Simulation summary

Within r²SCAN+U, Ca2Mn(BO3)2 (C2/m) is found to have a Neel temperature of 7.2 K, a mean field temperature of 21 K and a Curie Weiss temperature of -26 K. Within DFT-r2SCAN, Ag₈TiSe₆ (Pmn2₁, no. 31) is found to have a field gradient Vzz (Ti) of 2.13 ×10²¹ V/m², a field gradient's asymmetry (Ti) of 0.25, a quadrupole coupling size (Ti) of 12.7 MHz and a highest NQR line (Ti) of 2.70 MHz. Within DFT-r2SCAN, LaPd₂Sn (P6₃/mmc, no. 194) is found to have a mean Bader charge (La) of 1.59 e, a mean Bader charge (Pd) of -0.82 e and a mean Bader charge (Sn) of 0.05 e. IrTe₂Cl (R3m, no. 160) was studied in r²SCAN+rVV10, where its mean Bader basin volume (Ir) equals 21.1 Å³, its mean Bader basin volume (Te) equals 28.1 Å³ and its mean Bader basin volume (Cl) equals 34.2 Å³.